Computed values

non-crystalline InGaZnO4, In atom (with a share of the trapped electrons; neighbours O at 2.09, 2.21, 2.28 and 2.36 Å; nearest metal Zn at 2.52 Å; 2.92 Å from the defect) at interstitial H (charge -1; as a hydroxyl; nearest metals Zn at 2.6 Å, Ga at 2.7 Å, In at 2.7 Å, Zn at 2.8 Å and Ga at 2.8 Å) by r2SCAN (remark: not checked against measurements; a learned potential made the glass; metals trap two of the electrons, and in HSE06 such forms are almost never as stable as charge +1; without the cell's charged background, about 0.2 eV higher per unit of positive charge; with the core hole its sign may differ) → In 1s XPS binding energy shift (initial-state approximation) referenced to the mean of all In sites in the defect-free film 0.25 eV, defect-induced initial-state shift in the In 1s binding energy of the same atom -0.02 eV
(101) surface of α-cristobalite SiO2 with a single-silanol density of 4.9 nm⁻², etch step (*O)2(*S)SiF + HCl(g) → (*O)2SiClF + *SH (HCl breaking the Si-S back bond; S in place of one of the site's O neighbours), computational cell spanning 1.63 nm² in the surface plane by transition-state theory on HSE06-D3(BJ)//r2SCAN+rVV10 with a ωB97M-V cluster correction (remark: r2SCAN+rVV10 missed its lab check on barriers) → log₁₀ of the barrier-crossing rate (s⁻¹ per free site) from the gas phase at 25 °C and 1 Torr -16.4, log₁₀ of the barrier-crossing rate (s⁻¹ per free site) from the gas phase at 250 °C and 1 Torr -8.2, log₁₀ of the barrier-crossing rate (s⁻¹ per free site) from the gas phase at 600 °C and 1 Torr -3.8, log10(k/s⁻¹) for barrier crossing from the adsorbed state at 25 °C -11.7, log10(k/s⁻¹) for barrier crossing from the adsorbed state at 250 °C -1.7, log10(k/s⁻¹) for barrier crossing from the adsorbed state at 600 °C 3.7
a-Al2O3 slab with 7.2 surface OH per nm², reaction O-H* + Hf(NMe2)4 → O-Hf(NMe2)3* + HNMe2 (Hf(NMe2)4 = tetrakis(dimethylamido)hafnium) at a full inhibitor layer of bis(dimethylamino)dimethylsilane (bound by SiMe2(NMe2)2 + H* → SiC4H12N* + C2H7N; 1.8 per nm²), less one molecule per cell,, cell footprint 1.11 nm² by r2SCAN+rVV10 (remark: not checked against measurements; one patch of a glass that a learned potential made; the slab has a lower form) → energy of the transition state with respect to the separated reactants -1.55 eV
the reaction cyclo[C(CHC)CCHCHCCH(O)]* → CCHCHCC(CHC)CHO* on Ru(10-15) by harmonic transition-state theory on RPBE//rev-vdW-DF2 → log10(k1/s⁻¹), forward step, T = 200 °C 5.8, log10(k1/s⁻¹), forward step, T = 300 °C 7.1, log10(k1/s⁻¹), forward step, T = 400 °C 8.1, log₁₀ of the backward rate constant kb (s⁻¹) at 300 °C -1.3